First-principles data

At the DFT (r2SCAN) level, Ge2 Ir2 Mg1 Zn3 (space group P3m1) shows an electrons per atom (filled shells, Ir 5d) of 8.4, a band centre from the Fermi level (filled shells, Ir 5d) of -3.20 eV, an electrons per atom (filled shells, Zn 3d) of 10, a band centre from the Fermi level (filled shells, Zn 3d) of -7.44 eV, an electrons per atom (filled shells, Ge 4s) of 1.6 and a band centre from the Fermi level (filled shells, Ge 4s) of -9.55 eV.
According to DFT (r2SCAN), Ge2 Ir1 La5 N1 (space group Cmc2_1) has an electrons per atom (filled shells, Ge 4s) of 1.4, a band centre from the Fermi level (filled shells, Ge 4s) of -8.02 eV, an electrons per atom (filled shells, Ge 4p) of 3.0, a band centre from the Fermi level (filled shells, Ge 4p) of -1.74 eV, an electrons per atom (filled shells, N 2p) of 3.9 and a band centre from the Fermi level (filled shells, N 2p) of -2.99 eV.
At the DFT (r2SCAN) level, Rb3Hg2ZnF9 (space group P-3m1) shows an electrons per atom (filled shells, Rb 4p) of 6.0, a band centre from the valence band top (filled shells, Rb 4p) of -8.73 eV, an electrons per atom (filled shells, Hg 5d) of 9.9, a band centre from the valence band top (filled shells, Hg 5d) of -4.40 eV, an electrons per atom (filled shells, Zn 3d) of 9.9 and a band centre from the valence band top (filled shells, Zn 3d) of -3.53 eV.
At the r2SCAN+rVV10 level, Sb3 Sn4 (space group R-3m) shows an electrons per atom (filled shells, Sb 5p) of 3.4 and a band centre from the Fermi level (filled shells, Sb 5p) of -2.94 eV.
At the r2SCAN+rVV10 level, K2CdZr(C2O4)4·8H2O (space group I-4) shows an electrons per atom (filled shells, K 3p) of 6.0, a band centre from the valence band top (filled shells, K 3p) of -10.32 eV, an electrons per atom (filled shells, Cd 4d) of 10, a band centre from the valence band top (filled shells, Cd 4d) of -5.59 eV, an electrons per atom (filled shells, Zr 4d) of 1.7 and a band centre from the valence band top (filled shells, Zr 4d) of -4.38 eV.
At the DFT (r2SCAN) level, Al1 Au1 Pd14 (space group Amm2) shows an electrons per atom (filled shells, Pd 4d) of 9.3, a band centre from the Fermi level (filled shells, Pd 4d) of -2.52 eV, an electrons per atom (filled shells, Au 5d) of 9.7, a band centre from the Fermi level (filled shells, Au 5d) of -4.50 eV, an electrons per atom (filled shells, Al 3p) of 2.0 and a band centre from the Fermi level (filled shells, Al 3p) of -4.04 eV.
According to r2SCAN+rVV10, Cs1 K1 Sb2 Sn2 (space group P3m1) has an electrons per atom (filled shells, Sn 5p) of 2.6, a band centre from the valence band top (filled shells, Sn 5p) of -2.60 eV, an electrons per atom (filled shells, Sb 5s) of 1.7, a band centre from the valence band top (filled shells, Sb 5s) of -9.26 eV, an electrons per atom (filled shells, Sb 5p) of 3.7 and a band centre from the valence band top (filled shells, Sb 5p) of -2.53 eV.
According to DFT (r2SCAN), Ag1 Au2 In2 Mg1 Y3 (space group Amm2) has an electrons per atom (filled shells, Y 4d) of 2.1, a band centre from the Fermi level (filled shells, Y 4d) of -2.21 eV, an electrons per atom (filled shells, Ag 4d) of 9.7, a band centre from the Fermi level (filled shells, Ag 4d) of -5.51 eV, an electrons per atom (filled shells, Au 5d) of 9.5 and a band centre from the Fermi level (filled shells, Au 5d) of -5.09 eV.
According to DFT (r2SCAN), Ce1 Cl1 N1 (space group P4/nmm) has an electrons per atom (filled shells, Cl 3p) of 5.4 and a band centre from the valence band top (filled shells, Cl 3p) of -2.93 eV.
According to DFT (r2SCAN), Co5 Ni2 Rh2 (space group P-1) has an electrons per atom (filled shells, Co 3d) of 7.7, a band centre from the Fermi level (filled shells, Co 3d) of -2.97 eV, an electrons per atom (filled shells, Ni 3d) of 8.8, a band centre from the Fermi level (filled shells, Ni 3d) of -2.31 eV, an electrons per atom (filled shells, Rh 4d) of 8.4 and a band centre from the Fermi level (filled shells, Rh 4d) of -3.17 eV.
At the DFT (r2SCAN) level, In1 La3 Ni1 Rh2 Sn2 (space group Amm2) shows an electrons per atom (filled shells, Sn 5s) of 1.3, a band centre from the Fermi level (filled shells, Sn 5s) of -7.54 eV, an electrons per atom (filled shells, Sn 5p) of 2.8 and a band centre from the Fermi level (filled shells, Sn 5p) of -2.64 eV.
According to DFT (r2SCAN), Y3MgZn4 (space group R-3m) has an electrons per atom (filled shells, Y 4d) of 2.7, a band centre from the Fermi level (filled shells, Y 4d) of -1.77 eV, an electrons per atom (filled shells, Zn 3d) of 9.9 and a band centre from the Fermi level (filled shells, Zn 3d) of -7.26 eV.